Formula & Case & Method & TS distance between the two Si atoms that become bonded [Å] & Distance between Si and H at the transition state, the shorter of two bonds the reaction forms [Å] & Distance between Si and H at the transition state, the longer of two bonds the reaction forms [Å] & Transition-state interatomic distance of the Si–Si bond broken in the reaction [Å] & TS bond length of the shorter of the two Si–H bonds that are cleaved [Å] & TS bond length of the longer of the two Si–H bonds that are cleaved [Å] \\
\hline
Si(110) surface with H termination & reaction Si3H8(g) + H* → Si2H5* + SiH4(g) (exchange with a surface group; the molecule's Si atom gives one of its own H atoms to the leaving group, and takes the surface's) at a surface Si atom, surface supercell of 1.25 nm² & r2SCAN+rVV10 & 3.19 & 1.57 & 2.15 & 2.91 & 1.53 & 1.75 \\